Computed values

With HISS, we obtain for interstitial O2 in a-InGaZnO4 (cooling rate 3 K/ps) (at a void-edge site hosting molecular O2 (S = 1) at q = 0, neither O coordinated to a metal, EF = EC, O2 gas reference) (remark: a learned potential made the glass; not checked against measurements, and a related check on crystals missed; without dispersion; one site in one model) an energy required to form the defect in charge state 0 of 0.51 eV, an energy required to form the defect in charge state -1 of -0.26 eV and an energy required to form the defect in charge state -2 of -0.85 eV.

Calculations on an O vacancy near the interface of amorphous Al2O3 on amorphous InGaZnO4 (2.0 Å into the amorphous Al2O3 from interface 1, at a site bonded to 2 Al + 1 In, Fermi level at the VBM of amorphous InGaZnO4, against O2 molecules) with HSE06 hybrid DFT (remark: one site in one model; not checked against measurements) yield a formation energy of the +1 charge state of 2.35 eV and a formation energy of the 0 charge state of 4.72 eV.

Calculations on N on O's site in amorphous Ga-Zn oxide (Ga:Zn = 5:1) (at an O site originally bonded to Ga at 1.86 Å, Ga at 1.89 Å, Ga at 1.98 Å, Fermi level at the conduction band minimum, against ½N2 and ½O2) with r2SCAN meta-GGA (remark: a learned potential made the glass; not checked against measurements, and a related check on crystals missed; one site in one model; may include the glass's own relaxation) yield an energy required to form the defect in charge state +1 of 6.18 eV and an energy required to form the defect in charge state -1 of 3.10 eV.

Calculations on Mo((CH3)3CN)(N(CH3)2) adsorbed on Mo(111) with RPBE//rev-vdW-DF2 (remark: the same calculation in rev-vdW-DF2 missed its lab check) yield a formation energy ΔEf with respect to solid molybdenum and gaseous CH4, NH3 and H2 of 4.43 eV.

Calculations on fluorine substituting for oxygen in amorphous indium zinc oxide with In:Zn = 5:1 (averaged over sites, EF = CBM, ½F2 and ½O2 references) with HISS (remark: a learned potential made the glass; not checked against measurements; some sites trap no further electrons; some of its traps are shallow in r2SCAN, and may ionise in a larger cell) yield an energy required to form the defect in charge state -1 of 0.57 eV.

With HISS, we obtain for a-Ga2O3:O_i (site relaxing to a peroxide at q = 0, d(O–Ga) = 1.95, 2.10 Å on the first O and 1.93, 2.01 Å on the second, EF = E_CBM, μ_O = ½E(O2)) (remark: a learned potential made the glass; not checked against measurements, and a related check on crystals missed; a single hole may be bound too weakly; one site in one model) an energy required to form the defect in charge state -1 of -1.16 eV.

With rev-vdW-DF2, we obtain for cyclo[CH(SiH2)CHCHCHCH] adsorbate on the Si-terminated (112) facet of tetragonal MoSi2 (remark: this method missed its lab check; the surface itself rearranges; some starts fell apart, so it may be short-lived) an E_form (ref. SiH4(g), CH4(g), H2(g)) of 4.03 eV.

Calculations on a V_Si defect near SiO2-covered Si(001) (model 3) (in Si, 2.0 Å from interface 2, site coordinated by 4 Si, EF at the Si VBM, chemical potential referenced to Si) with r2SCAN meta-GGA (remark: one site in one model; the defect moves or rebonds away from this site; includes a wider rearrangement of the stack; not converged with the cell's size; not checked against measurements) yield a formation energy of the 0 charge state of 2.28 eV and a formation energy of the -1 charge state of 3.42 eV.

Calculations on interstitial Cl in amorphous In-Ga oxide (In:Ga = 1:5) (at a site where it rests at charge -1 as a chloride ion, with Cl bonded to Ga at 2.51 Å, In at 2.64 Å, Fermi level at the conduction band minimum, against ½Cl2) with HSE06 (relaxed in HSE06) (remark: a learned potential made the glass; not checked against measurements; one site in one model) yield an energy required to form the defect in charge state -1 of -0.63 eV.

Calculations on Ti(C6H6) on the Si-terminated C49-TiSi2(021) surface (a < c < b) with r2SCAN+rVV10//rev-vdW-DF2 (remark: the same calculation in rev-vdW-DF2 missed its lab check) yield a formation energy relative to Ti(s), CH4(g) and H2(g) of 4.34 eV.

With RPBE//rev-vdW-DF2, we obtain for the cyclic adsorbate cyclo[CCHCH(O)CHCHCH] on an Ir(211) slab (remark: the same calculation in rev-vdW-DF2 missed its lab check) an E_form (ref. H2O(g), CH4(g), H2(g)) of 8.10 eV.

Calculations on one excess H2O in molecular or dissociated (2 OH) form in a-InGaZnO (In/Ga/Zn = 2/3/1) (at a site beside a void where it rests at charge 0 as two hydroxyls, with O bonded to Zn at 2.03 Å, In at 2.17 Å, In at 2.49 Å, and O bonded to Zn at 2.00 Å, In at 2.18 Å, In at 2.29 Å, Fermi level at the conduction band minimum, against water vapour) with HSE06 (relaxed in HSE06) (remark: a learned potential made the glass; not checked against measurements, and a related check on crystals missed; without dispersion; one site in one model) yield an energy required to form the defect in charge state 0 of -1.04 eV.

With r2SCAN meta-GGA, we obtain for an interstitial N2 molecule in amorphous In-Ga-Zn oxide (In:Ga:Zn = 2:1:1) (EF = E_CBM, with respect to N2(g), site bordering a void, geometry at charge 0: N2 molecule, one N with d(N–Zn) = 2.40 Å, the other without metal bonds) (remark: a learned potential made the glass; not checked against measurements; without dispersion; one site in one model) an energy required to form the defect in charge state 0 of 1.24 eV.

Calculations on N on O's site in amorphous In-Ga oxide (In:Ga = 3:1) (at an O site originally bonded to Ga at 1.85 Å, In at 2.17 Å, In at 2.31 Å, In at 2.32 Å, Fermi level at the conduction band minimum, against ½N2 and ½O2) with HISS (remark: a learned potential made the glass; not checked against measurements, and a related check on crystals missed; one site in one model; includes a lasting rearrangement of the glass) yield an energy required to form the defect in charge state +1 of 5.54 eV.

Calculations on NH2NH on Ru(0001) in the presence of preadsorbed acac (1.9 ligands/nm²) (1.59 nm² cell, acac: acetylacetonate) with RPBE//rev-vdW-DF2 (remark: the same calculation in rev-vdW-DF2 missed its lab check on clean surfaces) yield a formation energy ΔEf with respect to gaseous NH3 and H2 of 1.54 eV.

Calculations on atomic Si adsorbed on Rh(211) precovered with 20.6 Si per nm² (1.07 nm² cell) with rev-vdW-DF2 (remark: this method missed its lab check on clean surfaces; the surface itself rearranges; the layer rearranges into a lower form than its reference; an adsorbed state may be short-lived; the layer has a lower arrangement that the search missed) yield a formation energy ΔEf with respect to gaseous SiH4 and H2 of 0.03 eV and a ΔΔE_ads vs. clean surface (positive = weaker binding) of 2.50 eV.

Calculations on Mo(N(CH3)2) adsorbed on Mo/N-terminated β-Mo2N(001) with RPBE//rev-vdW-DF2 (remark: the same calculation in rev-vdW-DF2 missed its lab check) yield a formation energy ΔEf with respect to solid molybdenum and gaseous CH4, NH3 and H2 of 3.60 eV.

With r2SCAN meta-GGA, we obtain for nitrogen substituting for oxygen in amorphous gallium zinc oxide with Ga:Zn = 1:2 (fourfold O site in the pristine host with Ga at 1.92 Å and Zn at 1.96, 1.99 and 2.09 Å, EF = EC, ½N2 and ½O2 as references) (remark: a learned potential made the glass; not checked against measurements, and a related check on crystals missed; a single hole may be bound too weakly; one site in one model) an energy required to form the defect in charge state 0 of 4.34 eV.

Calculations on an interstitial H2 molecule in amorphous In-Ga-Zn oxide (In:Ga:Zn = 1:3:6) (mean of sites neighboring voids, εF at the CBM, chemical potential set by H2 gas) with HSE06 hybrid DFT (remark: a learned potential made the glass; not checked against measurements) yield an energy of formation at charge 0 with H2 remaining intact of 0.14 eV.

With HSE06 hybrid DFT, we obtain for the O-site N dopant in amorphous InGaZnO (In/Ga/Zn = 2/1/2) (O site originally coordinated by two Zn (2.03, 2.08 Å) and two In (2.11, 2.25 Å), Fermi level at the CBM, relative to ½N2 and ½O2) (remark: a learned potential made the glass; not checked against measurements, and a related check on crystals missed; one site in one model) an energy required to form the defect in charge state +1 of 5.29 eV and an energy required to form the defect in charge state -1 of 3.91 eV.

With optB88-vdW//rev-vdW-DF2, we obtain for SiN(C(CH3)(NCH3))(CH3) adsorbed on Ni(111) (remark: the same calculation in rev-vdW-DF2 missed its lab check) a ΔEf [CH4(g)/NH3(g)/SiH4(g)/H2(g) reference] of 2.17 eV.

With DD-PBE0, we obtain for an O vacancy with two H inside, in amorphous InGaZnO (cation ratio In:Ga:Zn = 3:1:1) (averaged over sites, EF = CBM, ½O2 and ½H2 references) (remark: a learned potential made the glass; not checked against measurements) an energy required to form the defect in charge state +2 of 2.75 eV and an energy required to form the defect in charge state 0 of 3.76 eV.

With RPBE//rev-vdW-DF2, we obtain for CHC/RuSi(110) (CsCl-type, Ru/Si-terminated) (remark: the same calculation in rev-vdW-DF2 missed its lab check) a formation energy ΔEf with respect to gaseous CH4 and H2 of 3.97 eV.

Calculations on an O vacancy near the interface of amorphous Al2O3 on amorphous InGaZn4O7 (6.4 Å into the amorphous InGaZn4O7 from interface 1, at a site bonded to 1 Ga + 1 In + 2 Zn, Fermi level at the VBM of amorphous InGaZn4O7, against O2 molecules) with r2SCAN meta-GGA (remark: one site in one model; not checked against measurements) yield a formation energy of the +1 charge state of 2.41 eV and a formation energy of the 0 charge state of 3.38 eV.